DFT results

According to r²SCAN+rVV10, the reaction O-SiCl3* + H2O + pyridine → O-SiCl2(OH)* + pyridine·HCl (co-reactant's ligand exchange; following O-H* + SiCl4 → O-SiCl3* + HCl; the grafted Si is bonded to one O of the surface) on hydroxylated α-cristobalite SiO₂(101) (single silanols, 4.9 OH/nm²) (1.63 nm² supercell) (remark: the saddle covers only a later part of the step) has a zero-point correction to the barrier height measured from the adsorbed reactants of 0.01 eV and a zero-point energy of the transition state relative to that of the isolated reactants of 0.17 eV.